First-principles data

When tetragonal TiCo2Au (space group P4/mmm, no. 123) is calculated with DFT (r2SCAN), the interband contribution to ε_2 at 3 eV is 22 and the interband contribution to ε_2 at 5 eV is 5.4. When Y6Bi5Te (space group C2/m) is calculated with r²SCAN+rVV10, the interband contribution to ε_2 at 0.5 eV is 0.34, the interband contribution to ε_2 at 0.75 eV is 0.47, the interband contribution to ε_2 at 1 eV is 3.0, the interband contribution to ε_2 at 1.25 eV is 7.0, the interband contribution to ε_2 at 1.5 eV is 8.4 and the interband contribution to ε_2 at 2 eV is 12. We ran DFT (r2SCAN) on orthorhombic Ca4Pd3Si (space group Pmm2, no. 25) and found that its interband contribution to ε_2 at 3 eV is 7.3 and its interband contribution to ε_2 at 5 eV is 4.3. When trigonal La2Au4GeBi (space group P-3m1, no. 164) is calculated with DFT (r2SCAN), the interband contribution to ε_2 at 0.5 eV is 67, the interband contribution to ε_2 at 0.75 eV is 44, the interband contribution to ε_2 at 1 eV is 25, the interband contribution to ε_2 at 1.25 eV is 27, the interband contribution to ε_2 at 1.5 eV is 21 and the interband contribution to ε_2 at 2 eV is 16. When orthorhombic Ca4Au10In3 (space group Cmce, no. 64) is calculated with DFT (r2SCAN), the interband contribution to ε_2 at 3 eV is 6.2 and the interband contribution to ε_2 at 5 eV is 5.0. We ran DFT (r2SCAN) on orthorhombic Ca3Ni3Si2 (space group Pnma, no. 62) and found that its interband contribution to ε_2 at 3 eV is 6.7 and its interband contribution to ε_2 at 5 eV is 4.4. We ran DFT (r2SCAN) on monoclinic Tm4Ni2InGe4 (space group C2/m, no. 12) and found that its interband contribution to ε_2 at 0.5 eV is 38, its interband contribution to ε_2 at 0.75 eV is 22, its interband contribution to ε_2 at 1 eV is 24, its interband contribution to ε_2 at 1.25 eV is 25, its interband contribution to ε_2 at 1.5 eV is 22 and its interband contribution to ε_2 at 2 eV is 21. We ran DFT (r2SCAN) on La2Ni3Zn2 (space group C2/m) and found that its interband contribution to ε_2 at 0.5 eV is 56, its interband contribution to ε_2 at 0.75 eV is 35, its interband contribution to ε_2 at 1 eV is 38, its interband contribution to ε_2 at 1.25 eV is 32, its interband contribution to ε_2 at 1.5 eV is 20 and its interband contribution to ε_2 at 2 eV is 17.